Computed values

Cu2NiAsS4 (I-42m), Ag substituting for Cu, 1 in 8 | SG4 | density of states within about 0.4 eV of the Fermi level: 0.572 states/eV per atom
CaAg2GaS4 (I-42m), (100) surface, 16.9 Å film | DFT-LDA | work function: 6.32 eV
Co4FeZr (F-43m), substitutional platinum impurity at the iron site (PtFe), on 1 of 4 sublattice sites | MS-PBEl (remark: doubtful: it includes the strain energy of another functional's geometry) | substitution energy: -1.12 eV
V2Nb2N5 (Cm) | GGA-PBEsol | volume: 10.1 Å³ per atom
Sn3Cu2 (P6_3/mmc) | GGA-PBEsol | formation energy: -0.02 eV per atom
Sn2SrRb2Se4 (0 1 0) (C2/m), 4.2 Å thin film | r2SCAN meta-GGA | surface energy: 0.27 J/m²
Mg2SrBaSi2 (P4mm), neutral magnesium-on-barium antisite (MgBa), 24-atom supercell, elemental reference states | DFT-LDA (remark: doubtful: it includes the strain energy of another functional's geometry) | formation energy: 2.04 eV
Zn5Cd3S4Se4 (P3m1), substitutional phosphorus impurity at the selenium site (PSe) (site 1 of 4), on 1 of 12 sublattice sites | GGA-PBEsol | computed widest gap near the Fermi level: 0.575 eV | computed gap between filled and empty levels: 0.000 eV
Nb3B4 (Immm) | r2SCAN meta-GGA | density of states within about 0.4 eV of the Fermi level: 0.286 states/eV per atom
InKO2 (R-3m), substitutional zinc impurity at the indium site (ZnIn), on 1 of 7 sublattice sites | HSE06 hybrid DFT | computed widest gap near the Fermi level: 3.186 eV | computed gap between filled and empty levels: 0.000 eV | net spin moment of the cell: 1 μB | largest spin moment on one atom: 0.156 μB
L12 Pt3Mn, substitutional silicon impurity at the manganese site (SiMn), on 1 of 8 sublattice sites | HSE06 hybrid DFT (remark: doubtful: it includes the strain energy of another functional's geometry) | substitution energy: 0.63 eV
TiBaAs2O8 (P-3) | DD-RSH-CAM | computed widest gap near the Fermi level: 6.675 eV | computed gap between filled and empty levels: 6.675 eV